Relaxed structures from a DFT study of Y on Al's site at the threading mixed (a+c) dislocation in AlN (P63mc)

They can include metastable forms and reference structures, such as a clean host or a free molecule. Learned potentials proposed many of the starting structures, and made any amorphous part.

The defect in the dipole's cell (Al335N336Y), relaxed in r2SCAN:
672
Lattice="18.421 -18.8895 1.8583 18.7425 18.8895 -2.6399 0 0 9.9566" pbc="T T T"
N 16.725 11.713 -1.472
N 22.894 11.657 -1.547
Al 27.49 7.233 -1.403
N 19.834 11.698 -1.427
N 15.427 14.44 -1.383
Al 25.938 9.853 -1.268
N 21.565 14.379 -1.28
Al 13.491 9.945 -1.161
N 18.491 14.427 -1.239
Al 24.434 7.209 -1.079
Al 26.068 4.581 -1.041
Al 15.11 7.202 -1.003
Al 22.875 9.873 -1.001
Al 24.461 12.521 -1.02
N 20.396 17.103 -0.972
N 17.311 17.168 -0.953
Al 18.262 7.21 -0.886
Al 21.368 7.202 -0.911
Al 16.661 9.906 -0.941
Al 19.787 9.896 -0.893
Al 15.177 12.638 -0.933
Al 27.882 2.031 -0.769
Al 16.835 4.514 -0.799
Al 19.959 4.517 -0.769
Al 23.036 4.52 -0.841
Al 18.305 12.605 -0.796
Al 21.407 12.572 -0.823
Al 31.388 1.278 -0.685
Al 24.841 1.852 -0.673
Al 34.507 1.015 -0.625
Al 18.68 1.819 -0.579
Al 21.765 1.82 -0.602
Al 16.962 15.334 -0.594
Al 20.079 15.289 -0.573
Al 29.573 -0.488 -0.522
Al 23.578 -0.877 -0.384
Al 26.645 -0.799 -0.39
N 31.869 4.673 -0.292
Al 18.911 18.017 -0.27
Al 9.442 0.45 -0.072
Al 33.418 3.718 -0.086
Al 28.512 -3.485 0.037
N 7.098 4.412 -0.015
Al 6.555 0.776 0.055
Al 3.5 0.868 0.064
Al 13.178 -3.684 0.236
N 29.003 4.622 0.348
N 8.837 7.096 0.3
Al 5.433 3.536 0.389
Al 30.251 -6.185 0.477
N 10.377 4.266 0.478
N 27.444 7.243 0.476
N 10.408 9.915 0.451
N 8.718 -4.67 0.633
Al 8.623 3.43 0.602
N 11.967 7.114 0.649
N 25.899 9.878 0.616
Al 11.767 -6.376 0.711
Al 7.196 6.204 0.7
N 7.172 -7.279 0.792
Al 30.574 3.83 0.764
N 26.056 4.558 0.84
N 24.416 7.21 0.808
N 13.522 9.947 0.757
Y 31.872 -3.508 0.87
N 32.681 -1.423 0.917
Al 29.025 6.388 0.895
N 15.127 7.192 0.91
N 22.851 9.888 0.891
N 24.413 12.559 0.867
Al 10.256 -9.023 0.981
Al 10.273 -3.88 1.001
N 13.68 4.409 0.962
Al 10.365 6.12 1.04
N 18.27 7.207 1.018
N 21.366 7.201 0.985
Al 27.474 9.001 1.043
N 16.665 9.925 0.967
N 19.78 9.906 1.006
N 15.163 12.688 0.984
N 27.93 1.952 1.116
N 16.855 4.494 1.108
N 19.975 4.505 1.131
N 23.046 4.507 1.051
N 18.29 12.624 1.108
N 21.374 12.598 1.073
Al 8.744 -6.419 1.204
N 5.823 -4.577 1.166
N 31.393 1.476 1.211
N 24.868 1.824 1.226
Al 11.94 8.97 1.189
N 34.514 1.077 1.281
N 12.503 1.608 1.328
N 15.607 1.761 1.313
N 18.702 1.8 1.324
N 21.789 1.802 1.299
Al 25.984 6.345 1.313
Al 13.537 11.78 1.348
N 20.027 15.325 1.327
N 16.925 15.368 1.319
N 29.586 -0.529 1.352
Al 27.626 3.745 1.396
Al 13.558 6.255 1.415
Al 24.409 8.984 1.372
N 7.796 -1.972 1.499
N 20.522 -0.908 1.532
N 23.604 -0.899 1.516
N 26.668 -0.831 1.503
Al 12.163 3.436 1.539
Al 22.929 6.306 1.545
Al 15.078 9.021 1.457
Al 22.91 11.652 1.541
N 4.729 -1.836 1.605
N 11.32 -1.335 1.633
N 14.352 -0.997 1.635
N 17.438 -0.919 1.569
Al 34.285 -0.759 1.636
Al 24.616 3.633 1.643
Al 16.715 6.313 1.596
Al 19.84 6.311 1.635
Al 18.223 9.012 1.583
Al 21.332 8.99 1.554
Al 16.699 11.73 1.598
N 18.865 18.059 1.627
N 22.327 -14.387 1.712
N 19.213 -14.333 1.73
Al 7.384 -3.753 1.729
N 22.334 -3.617 1.732
Al 15.323 3.581 1.716
Al 19.83 11.688 1.651
Al 15.279 14.489 1.731
N 19.239 -3.614 1.754
N 25.458 -3.589 1.794
Al 31.349 -0.428 1.771
N 9.415 0.482 1.791
Al 18.452 3.613 1.775
Al 21.55 3.611 1.753
N 33.39 3.812 1.786
Al 18.453 14.397 1.826
Al 21.547 14.357 1.803
N 16.158 -14.263 1.891
N 20.935 -11.685 1.874
N 24.082 -11.738 1.929
N 22.549 -9.02 1.933
N 20.937 -6.316 1.875
N 24.061 -6.321 1.909
N 16.173 -3.635 1.865
N 28.629 -3.448 1.936
N 6.563 0.816 1.945
Al 23.371 0.919 1.938
Al 26.468 0.998 1.88
Al 29.554 1.385 1.918
Al 18.847 -17.971 1.95
N 17.838 -11.641 1.976
N 19.431 -8.99 1.96
N 17.842 -6.308 1.963
Al 4.397 -3.645 1.981
Al 14.129 0.832 2.01
N 3.516 0.898 1.962
Al 17.198 0.897 1.991
Al 20.282 0.906 1.975
Al 33.042 2.037 2.039
N 16.343 -8.979 2.135
N 25.694 -9.029 2.051
N 27.214 -6.258 2.078
N 13.153 -3.761 2.103
Al 17.293 17.131 2.113
Al 20.368 17.076 2.102
Al 20.736 -15.294 2.216
N 14.778 -6.342 2.188
Al 19.017 -1.802 2.209
Al 22.1 -1.799 2.182
Al 25.195 -1.76 2.191
Al 28.3 -1.627 2.177
Al 11.175 0.519 2.177
Al 17.67 -15.248 2.301
N 14.768 -11.608 2.255
Al 15.947 -1.825 2.284
Al 9.488 -1.49 2.334
Al 6.346 -1.02 2.28
Al 3.247 -0.923 2.337
N 5.455 3.571 2.296
Al 22.475 -12.617 2.425
N 30.424 -6.094 2.444
Al 20.809 -4.506 2.376
Al 23.923 -4.497 2.395
Al 12.9 -1.971 2.396
Al 19.377 -12.577 2.454
Al 20.983 -9.902 2.512
N 13.267 -8.974 2.453
Al 19.404 -7.198 2.525
Al 22.504 -7.212 2.491
Al 17.738 -4.506 2.454
Al 27.111 -4.403 2.523
N 8.639 3.435 2.493
N 30.421 3.729 2.541
Al 16.321 -12.53 2.649
Al 17.901 -9.876 2.622
Al 24.104 -9.932 2.553
Al 25.643 -7.195 2.59
N 11.716 -6.345 2.59
N 7.222 6.22 2.608
N 11.727 -11.6 2.676
Al 27.243 -9.951 2.745
Al 16.344 -7.202 2.695
Al 14.718 -4.553 2.655
Al 8.194 1.591 2.65
Al 5.114 1.741 2.657
Al 2.034 1.804 2.662
Al 28.793 -7.116 2.845
N 10.146 -3.663 2.771
Al 31.962 4.629 2.83
N 28.957 6.368 2.776
Al 14.84 -9.854 2.885
N 10.206 -8.999 2.861
N 27.424 8.981 2.927
Al 13.295 -12.488 3.048
Al 13.296 -7.21 3.014
Al 7.1 4.371 3.047
N 10.419 6.12 2.962
N 8.689 -6.365 3.083
Al 11.705 -4.557 3.105
N 32.176 -3.39 3.147
N 11.976 8.954 3.106
N 25.929 6.313 3.199
Al 11.789 -9.857 3.272
Al 30.516 -4.351 3.259
N 27.524 3.673 3.262
N 13.587 6.239 3.326
N 24.371 8.967 3.261
N 13.555 11.781 3.264
N 12.143 3.446 3.431
N 22.889 6.281 3.44
Al 8.805 7.078 3.359
N 15.098 9.016 3.368
N 22.894 11.657 3.431
Al 10.263 -7.251 3.453
N 34.233 -0.75 3.528
N 24.552 3.591 3.535
Al 29.087 4.628 3.459
N 16.712 6.299 3.501
N 19.817 6.294 3.534
N 18.223 9.01 3.485
N 21.314 8.983 3.45
Al 10.372 9.889 3.506
N 16.714 11.743 3.506
N 7.284 -3.667 3.594
N 31.316 -0.498 3.642
N 15.302 3.56 3.623
Al 10.419 4.291 3.562
Al 27.486 7.237 3.575
N 19.833 11.699 3.552
N 18.419 3.587 3.679
N 21.503 3.579 3.652
Al 11.949 7.119 3.71
Al 25.937 9.855 3.71
N 18.486 14.422 3.731
N 21.563 14.378 3.697
N 15.336 14.511 3.672
Al 8.837 -4.629 3.751
N 23.324 0.879 3.839
N 26.426 0.95 3.782
N 29.523 1.319 3.803
Al 13.503 9.934 3.824
N 18.859 -17.939 3.851
Al 7.22 -7.262 3.889
N 4.329 -3.6 3.873
N 14.102 0.797 3.905
N 17.163 0.864 3.89
N 20.239 0.873 3.875
N 33.025 2.068 3.917
Al 26.067 4.58 3.938
Al 24.434 7.209 3.899
Al 32.632 -1.658 4.004
Al 13.656 4.45 4.023
Al 15.113 7.2 3.976
Al 16.658 9.919 4.033
Al 22.874 9.873 3.977
Al 24.461 12.521 3.958
N 20.396 17.102 4.005
N 17.32 17.167 4.016
N 20.752 -15.267 4.118
N 18.976 -1.835 4.107
N 22.063 -1.833 4.083
N 25.161 -1.8 4.093
N 28.261 -1.697 4.086
N 11.156 0.55 4.052
Al 23.036 4.52 4.137
Al 18.261 7.213 4.092
Al 21.367 7.202 4.067
Al 19.787 9.896 4.085
Al 15.149 12.653 4.05
N 17.675 -15.21 4.196
N 15.906 -1.864 4.179
N 9.429 -1.383 4.235
N 6.288 -0.965 4.182
N 3.192 -0.877 4.237
Al 27.885 2.032 4.214
Al 16.836 4.514 4.179
Al 19.959 4.518 4.209
Al 18.305 12.605 4.186
Al 21.407 12.571 4.155
N 22.487 -12.595 4.327
Al 5.835 -4.6 4.264
N 17.696 -4.534 4.347
N 20.779 -4.529 4.275
N 23.904 -4.522 4.3
N 12.881 -2.025 4.275
Al 34.491 1 4.334
Al 31.398 1.271 4.315
Al 24.843 1.85 4.306
N 19.375 -12.555 4.35
N 20.977 -9.893 4.412
N 19.379 -7.207 4.421
N 22.494 -7.22 4.395
N 27.09 -4.453 4.443
Al 12.504 1.674 4.399
Al 15.591 1.791 4.388
Al 18.681 1.819 4.4
Al 21.767 1.819 4.376
Al 16.995 15.347 4.387
Al 20.081 15.288 4.404
N 16.305 -12.501 4.534
N 17.88 -9.867 4.514
N 24.113 -9.928 4.46
N 25.65 -7.213 4.503
N 14.657 -4.588 4.539
Al 29.58 -0.493 4.455
N 8.143 1.655 4.541
Al 17.383 -17.018 4.583
N 16.302 -7.213 4.584
Al 7.743 -2.046 4.598
Al 17.423 -0.895 4.646
Al 20.503 -0.889 4.609
Al 23.585 -0.878 4.594
Al 26.66 -0.806 4.584
N 1.989 1.847 4.561
N 5.072 1.788 4.556
N 27.267 -9.968 4.659
Al 4.698 -1.869 4.683
Al 11.291 -1.215 4.728
Al 14.339 -0.954 4.711
N 31.884 4.691 4.694
Al 18.917 18.018 4.71
Al 19.252 -14.365 4.814
Al 22.348 -14.417 4.786
N 14.803 -9.855 4.77
N 28.819 -7.165 4.755
Al 19.228 -3.596 4.833
Al 22.316 -3.599 4.804
N 13.253 -12.487 4.926
N 13.24 -7.235 4.898
Al 25.435 -3.566 4.853
Al 9.442 0.45 4.907
Al 33.42 3.717 4.896
Al 16.218 -14.297 4.986
Al 24.075 -11.751 4.998
Al 20.949 -11.697 4.952
Al 19.442 -8.987 5.042
Al 22.543 -9.017 5.007
Al 17.848 -6.294 5.046
Al 20.93 -6.304 4.952
Al 24.042 -6.308 4.982
N 11.62 -4.635 4.973
Al 16.172 -3.608 4.95
Al 6.554 0.775 5.033
Al 3.497 0.868 5.042
N 7.096 4.409 4.962
Al 17.875 -11.653 5.064
Al 25.671 -9.033 5.117
Al 27.181 -6.256 5.146
N 30.301 -4.359 5.066
Al 28.592 -3.467 5.088
N 11.741 -9.875 5.153
Al 16.372 -8.974 5.224
Al 13.179 -3.684 5.214
Al 14.827 -11.621 5.347
N 10.205 -7.28 5.332
Al 14.8 -6.321 5.282
N 28.981 4.646 5.319
N 8.833 7.087 5.276
Al 5.432 3.534 5.367
N 10.395 9.888 5.42
Al 13.312 -8.984 5.548
Al 30.341 -6.206 5.527
N 10.376 4.264 5.455
N 27.439 7.251 5.456
N 8.718 -4.67 5.612
Al 8.622 3.428 5.579
N 11.966 7.108 5.627
N 25.897 9.88 5.595
Al 11.767 -6.375 5.689
Al 30.557 3.888 5.716
Al 7.193 6.199 5.677
N 13.521 9.937 5.742
Al 11.786 -11.621 5.775
N 7.172 -7.278 5.77
N 26.054 4.559 5.819
N 24.414 7.211 5.786
N 24.412 12.56 5.846
N 32.655 -1.565 5.933
N 13.679 4.407 5.94
Al 29.018 6.404 5.877
N 15.127 7.189 5.889
N 16.667 9.918 5.939
N 22.85 9.888 5.869
Al 10.255 -9.021 5.958
Al 10.273 -3.88 5.978
N 23.045 4.507 6.03
Al 10.363 6.116 6.017
N 18.271 7.205 5.995
N 21.365 7.201 5.963
Al 27.471 9.007 6.023
N 19.779 9.905 5.985
N 15.16 12.659 5.954
N 5.823 -4.577 6.144
N 27.933 1.956 6.097
N 16.856 4.493 6.087
N 19.975 4.504 6.109
N 18.287 12.625 6.09
N 21.374 12.598 6.052
Al 8.744 -6.418 6.182
Al 32.348 -3.365 6.223
N 34.505 1.058 6.236
N 31.422 1.395 6.21
N 24.868 1.824 6.204
Al 11.935 8.963 6.167
N 29.554 -0.538 6.33
N 12.503 1.608 6.306
N 15.607 1.76 6.292
N 18.702 1.8 6.302
N 21.789 1.802 6.277
Al 25.982 6.347 6.291
Al 13.513 11.779 6.332
N 20.031 15.325 6.304
N 16.948 15.381 6.281
Al 27.625 3.749 6.378
Al 13.557 6.253 6.393
Al 15.078 9.018 6.435
Al 24.408 8.985 6.351
N 17.335 -16.984 6.478
N 7.796 -1.972 6.476
N 17.438 -0.919 6.547
N 20.521 -0.907 6.51
N 23.6 -0.899 6.493
N 26.66 -0.837 6.479
Al 12.162 3.435 6.518
Al 22.928 6.306 6.524
Al 21.332 8.99 6.533
Al 22.91 11.652 6.52
N 4.729 -1.836 6.583
N 11.32 -1.335 6.611
N 14.352 -0.997 6.614
Al 34.294 -0.77 6.583
Al 24.615 3.633 6.621
Al 16.716 6.312 6.575
Al 19.84 6.31 6.613
Al 18.224 9.008 6.56
Al 16.699 11.715 6.576
Al 19.83 11.688 6.631
N 18.877 18.061 6.608
N 22.326 -14.389 6.69
N 19.212 -14.334 6.709
Al 7.384 -3.753 6.707
N 19.239 -3.613 6.732
N 22.331 -3.617 6.707
Al 31.315 -0.495 6.733
Al 15.323 3.58 6.695
Al 21.55 3.611 6.731
Al 15.338 14.439 6.687
N 16.172 -3.635 6.843
N 25.448 -3.593 6.759
N 9.415 0.482 6.769
Al 18.452 3.613 6.754
N 33.394 3.791 6.767
Al 18.462 14.399 6.815
Al 21.549 14.357 6.782
Al 18.842 -17.974 6.928
N 16.158 -14.262 6.871
N 20.934 -11.685 6.852
N 24.079 -11.74 6.907
N 19.431 -8.99 6.938
N 22.547 -9.021 6.911
N 17.842 -6.307 6.941
N 20.936 -6.316 6.853
N 24.057 -6.323 6.887
N 6.562 0.816 6.923
N 3.516 0.897 6.94
Al 23.371 0.918 6.916
Al 26.469 0.997 6.854
Al 29.57 1.385 6.889
N 17.839 -11.641 6.955
N 25.689 -9.037 7.028
Al 4.397 -3.645 6.959
N 28.598 -3.475 6.982
Al 14.129 0.832 6.988
Al 17.198 0.897 6.969
Al 20.281 0.906 6.953
Al 33.044 2.011 7.016
N 16.344 -8.977 7.113
N 27.203 -6.275 7.056
N 13.153 -3.76 7.081
Al 17.311 17.134 7.1
Al 20.376 17.075 7.083
Al 20.734 -15.295 7.194
N 14.772 -11.601 7.232
N 14.778 -6.341 7.166
Al 19.016 -1.802 7.187
Al 22.097 -1.799 7.16
Al 25.185 -1.762 7.167
Al 28.276 -1.621 7.173
Al 11.175 0.519 7.155
Al 17.668 -15.25 7.279
Al 15.947 -1.825 7.262
Al 9.488 -1.49 7.312
Al 6.346 -1.02 7.258
Al 3.248 -0.924 7.315
N 5.454 3.57 7.274
Al 19.376 -12.578 7.433
Al 22.474 -12.619 7.403
N 13.268 -8.972 7.432
N 30.38 -6.215 7.411
Al 17.738 -4.506 7.433
Al 20.806 -4.506 7.354
Al 23.912 -4.499 7.37
Al 12.9 -1.971 7.374
Al 20.982 -9.903 7.491
Al 24.1 -9.936 7.531
Al 19.403 -7.199 7.504
Al 22.5 -7.214 7.47
Al 27.048 -4.427 7.508
N 8.638 3.434 7.47
N 30.422 3.706 7.485
Al 16.321 -12.529 7.626
Al 17.901 -9.876 7.601
Al 25.632 -7.206 7.568
N 11.716 -6.344 7.568
Al 14.718 -4.552 7.634
Al 8.194 1.591 7.628
Al 5.113 1.741 7.635
Al 2.033 1.804 7.64
N 7.22 6.217 7.586
N 11.727 -11.596 7.655
Al 27.236 -9.965 7.721
Al 16.345 -7.201 7.674
N 10.146 -3.662 7.749
N 10.205 -8.997 7.839
Al 28.769 -7.162 7.825
Al 31.963 4.61 7.8
N 28.962 6.358 7.758
Al 14.842 -9.851 7.864
Al 30.243 -4.359 7.886
N 10.418 6.118 7.94
N 27.425 8.979 7.907
Al 13.301 -12.473 8.029
Al 13.297 -7.208 7.992
Al 7.099 4.369 8.026
N 8.689 -6.364 8.061
Al 11.705 -4.556 8.083
N 32.19 -3.427 8.1
N 11.968 8.953 8.085
Al 11.789 -9.853 8.25
N 27.528 3.676 8.243
N 25.93 6.313 8.177
N 24.371 8.967 8.24
N 13.585 6.239 8.304
Al 8.802 7.073 8.339
N 15.091 9.02 8.347
N 13.519 11.807 8.252
Al 10.263 -7.25 8.431
N 12.143 3.446 8.41
Al 29.103 4.612 8.443
N 22.889 6.281 8.418
N 21.314 8.983 8.429
N 34.286 -0.715 8.47
N 24.553 3.593 8.513
Al 10.419 4.29 8.541
N 16.711 6.299 8.48
N 19.818 6.292 8.513
N 18.225 9.003 8.464
Al 10.358 9.875 8.492
N 7.285 -3.667 8.573
N 31.301 -0.505 8.598
N 15.301 3.559 8.601
N 21.503 3.579 8.63
Al 8.837 -4.628 8.729
N 18.418 3.588 8.657
Al 11.948 7.119 8.688
N 18.859 -17.941 8.829
N 23.322 0.88 8.817
N 26.42 0.953 8.757
N 29.519 1.32 8.775
Al 7.219 -7.26 8.868
N 4.33 -3.599 8.851
N 14.102 0.797 8.883
N 17.162 0.863 8.868
N 20.238 0.873 8.853
N 33.031 2.056 8.897
Al 32.71 -1.52 8.977
N 11.156 0.55 9.03
Al 13.656 4.45 9.001
N 20.751 -15.267 9.096
N 18.974 -1.835 9.086
N 22.057 -1.832 9.061
N 25.15 -1.799 9.07
N 28.24 -1.679 9.066
N 17.673 -15.217 9.172
Al 5.836 -4.6 9.242
N 15.905 -1.864 9.158
N 9.43 -1.383 9.214
N 6.289 -0.965 9.16
N 3.196 -0.877 9.214
N 19.374 -12.558 9.329
N 22.485 -12.597 9.305
N 17.693 -4.534 9.326
N 20.771 -4.53 9.253
N 23.881 -4.523 9.277
N 12.88 -2.026 9.253
N 20.975 -9.895 9.39
N 24.108 -9.932 9.438
N 19.376 -7.208 9.4
N 22.487 -7.223 9.373
N 26.999 -4.467 9.41
Al 12.504 1.674 9.377
Al 15.591 1.791 9.366
N 16.303 -12.507 9.512
N 17.879 -9.869 9.492
N 25.631 -7.223 9.48
N 14.656 -4.588 9.517
N 8.144 1.656 9.519
N 1.992 1.848 9.539
N 5.074 1.789 9.534
Al 17.376 -17.027 9.555
N 27.258 -9.979 9.638
N 16.3 -7.215 9.562
Al 7.743 -2.046 9.576
Al 17.421 -0.895 9.625
Al 20.499 -0.889 9.588
N 14.802 -9.859 9.75
N 28.768 -7.204 9.74
N 30.059 -4.455 9.706
Al 4.701 -1.869 9.661
Al 11.291 -1.215 9.706
Al 14.339 -0.955 9.69
Al 19.249 -14.368 9.791
Al 22.347 -14.418 9.765
Al 19.223 -3.596 9.812
Al 22.303 -3.598 9.785
Al 25.398 -3.564 9.844
N 13.254 -12.498 9.906
Al 20.948 -11.699 9.93
N 13.239 -7.237 9.876
Al 20.926 -6.304 9.931
Al 16.171 -3.608 9.929
Al 16.217 -14.304 9.963
Al 24.073 -11.753 9.977
Al 17.873 -11.656 10.042
Al 19.44 -8.988 10.02
Al 22.54 -9.019 9.986
Al 17.846 -6.295 10.025
Al 24.032 -6.308 9.959
N 11.62 -4.636 9.951
N 11.741 -9.879 10.131
Al 25.666 -9.037 10.096
Al 27.152 -6.257 10.122
Al 16.37 -8.977 10.202
Al 14.826 -11.627 10.328
N 10.205 -7.282 10.311
Al 14.799 -6.322 10.26
Al 13.311 -8.986 10.527
Al 11.788 -11.625 10.755
N 17.341 -16.98 11.453
